Computed values

Formula & Symmetry & System & Theory & Remark & Result \\
\hline
amorphous Si$_{3}$N$_{4}$ (NH$_{2}$: 4.3 nm⁻², NH: 4.3 nm⁻²) & - & C atom (bonded to 3 H and C) of intact adsorbed MeCHO, surface coverage 0.86 nm⁻² & PBEsol ΔSCF on r²SCAN+rVV10 geometries & not checked against measurements; one small patch, and a learned potential made the glass; the surface is metastable, as it has a lower form; at best metastable, as a reacted form is lower & core-level C 1s binding-energy shift (relative to C bonded to 3 H and C in gaseous MeCHO) -2.30 eV \\
monoclinic HfO$_{2}$ & - & interstitial nitrogen (N$_{i}$), defect charge -1, O site with CN = 3, C1 point symmetry & PBEsol at r²SCAN's lattice & the structure may be metastable in r2SCAN & N–O bond length at the defect 1.494 Å \\
As2Se3 & C2/m & interstitial F, with the pure elements as reservoirs & rev-vdW-DF2 with HSE06 band edges & a lower state may be missing; not checked against measurements & defect formation energy with E$_{F}$ halfway between the VBM and CBM -1.79 eV; most stable charge state with the Fermi level at midgap -1 e \\
ferroelectric LiNbO$_{3}$ & - & lanthanum substitutional on niobium (LaNb) & HSE06 & less sure for a partly filled d or f shell; the host's gap is unsure & (+4/+2) charge transition level above the VBM 1.24 eV; (+4/+2) charge transition level below the CBM 3.99 eV; (+2/−2) charge transition level above the VBM 1.71 eV; (+2/−2) charge transition level below the CBM 3.52 eV \\
individual ruthenium atom adsorbed on Mo(110) with 1/4 ML of ruthenium embedded in the first atomic layer & - & - & transition-state theory on PBEsol with r²SCAN+rVV10's prefactor & not checked against measurements; the added element's arrangement is assumed & hopping rate per path in the easiest direction at 25 °C 0.0021 s⁻¹; hopping rate per path in the easiest direction at 100 °C 2.2 s⁻¹; hopping rate per path in the easiest direction at 250 °C 5700 s⁻¹; hopping rate per path in the easiest direction at 400 °C 450000 s⁻¹ \\
clean (0001) face of Al$_{2}$O$_{3}$ in the alpha phase & - & C atom (bonded to H, N and C; C-N 1.35 Å, C-C 1.40 Å) of intact adsorbed pyrrole, surface coverage 0.73 nm⁻² & PBEsol ΔSCF on r²SCAN+rVV10 geometries & - & C 1s core-level binding energy (CLBE, from the surface's pre-adsorption vacuum level, aligned to one measured peak) 291.00 eV \\
Ge & Fd-3m & under negative hydrostatic pressure & PBEsol & - & hydrostatic tensile stress at a mean linear strain of 12% 10.2 GPa; hydrostatic tensile stress at a mean linear strain of 14% 10.4 GPa; hydrostatic tensile stress at a mean linear strain of 16% 10.4 GPa; hydrostatic tensile stress at a mean linear strain of 18% 10.3 GPa; hydrostatic tensile stress at a mean linear strain of 20% 10.1 GPa \\
4H-SiC(0001), with one OH on each top Si atom & - & ordered monolayer of the silanetriol C12H28O3Si (O-H* + R-Si(OH)3 → O-Si(OH)2R* + H2O, R = dodecyl), 3.49 molecules per square nanometre, with 2 in the computational cell & rev-vdW-DF2 & this kind of calculation missed its lab check; on the hexagonally stacked one of this polytype's two terraces; such changes were mostly too negative; the silanes aren't cross-linked & ΔΦ (vacuum level shift, no band bending) 0.99 eV \\
I_S in free-standing monolayer 2H-MoS$_{2}$ & - & - & r²SCAN+rVV10 & a lower bound, as the guest's own compounds aren't counted; not checked against measurements & neutral defect formation energy under Mo-rich conditions, with μ_I referenced to solid I 0.97 eV; neutral defect formation energy under S-rich conditions, with μ_I referenced to solid I 2.35 eV \\
BaAg2Sn2 & I4/mmm & r2SCAN structure & HSE06 + Boltzmann transport with a constant mean free path & not checked against measurements & three-axis average of the transverse orbital MR at a field-mean free path product of 100 T nm 0.85 %; three-axis average of the transverse orbital MR at a field-mean free path product of 1000 T nm 26 %; longitudinal orbital MR (three-axis average, field × mean free path = 100 T nm) 0.27 %; longitudinal orbital MR (three-axis average, field × mean free path = 1000 T nm) 9.3 % \\
the Σ9 (114)[1-10] symmetric tilt grain boundary in diamond-cubic Si & - & - & r²SCAN & not checked against measurements; a lower structure may exist; may depend on the cell's size & work of separation 2.78 J m⁻² \\
substitutional Cl at the O site in amorphous InGaZnO$_{4}$ & - & threefold O site in the pristine host with Ga at 1.83 Å and Zn at 1.93 and 1.96 Å, E$_{F}$ = E$_{C}$, ½Cl$_{2}$ and ½O$_{2}$ as references & HISS & a learned potential made the glass; not checked against measurements; one site in one model & ΔE$_{f}$ (charge +1) 1.37 eV \\